DFT results

formula	space group	system	functional	remark	result
InScAl2O6	I-42m, #121	cell parameters taken from YScAl2O6	HSE06	-	computed bandgap energy 3.0 eV
ordered ScIn0.5Ga0.5O3	R3, #146	-	SevenNet-l3i5 (machine-learned potential)	-	formation energy -2.6 eV per atom
AlB5N6	P3m1, #156	-	r2SCAN+D3(BJ)	-	lattice constant a 2.555 Å; c-axis lattice parameter 21.96 Å; crystallographic density D_x 2.208 g/cm^3; average nearest-neighbour interatomic distance 1.514 Å
ScGaIn2O6	R3, #146	shear strain of +5.4% between the [11-20] and [0001] directions	PBE	-	CBM effective mass 0.28 m_e
beta-BiI	-	uniaxial [100] strain of +1%	PBE+D3(BJ)	-	largest Bi–ligand distance in the first coordination shell 3.127 Å; avg. transverse strain ε_T -0.325 %
CuCo3	P4/mmm	-	PBEsol	-	elastic tensor component C12 104.9 GPa; elastic tensor component C13 183.5 GPa; elastic tensor component C33 274.9 GPa; elastic tensor component C44 143.2 GPa; largest on-site spin moment 1.577 μ_B; direction-averaged Drude plasma frequency 6.233 eV
BiTeCl	P6_3mc, #186	(0001) plane strained biaxially by +2%, remaining dimensions unchanged	PBE+D3(BJ)	-	average nearest-neighbour interatomic distance 3.006 Å; minimum first-shell coordination distance d_min of Bi 2.989 Å; largest Bi–ligand distance in the first coordination shell 3.041 Å
CSi3O8	R3m, #160	-	MACE-MPA-0 (machine-learned potential)	-	atomic volume 15 Å³ per atom
TaMn2 Laves phase	-	(0001) in-plane biaxial strain of -1.6%	CHGNet 0.3.0 (machine-learned potential)	without LO-TO splitting	ω_max(Γ) 250 cm⁻¹
ordered Na0.5Li0.5S	P3m1, #156	(0001) plane strained biaxially by +1.5%, remaining dimensions unchanged	PBE+D3(BJ)	-	hole effective mass m_h* harmonically averaged over directions 1.520 m_e
Al3N2P	Imm2, #44	-	LDA	without LO-TO splitting	ω_max(Γ) 665 cm⁻¹
RuPd2Ir3Si3	Amm2, #38	-	PBEsol	-	formation energy -0.5 eV per atom
NaCuS	P4/nmm, #129	-	PBEsol	-	CBM effective mass 0.11 m_e
ordered Ge1.5Si1.5N4	R3, #146	(0001) plane strained biaxially by +2.25%, remaining dimensions unchanged	LDA	-	elastic strain energy 17.92 meV atom⁻¹; mean in-plane stress (negative in compression) 12.17 GPa
cubic KCdF3	Pm-3m, #221	-	r2SCAN	-	bulk modulus B_0 66 GPa
Al3AsSb2	P3m1	-	PET-OMAD-S (machine-learned potential)	-	formation energy -0.2 eV per atom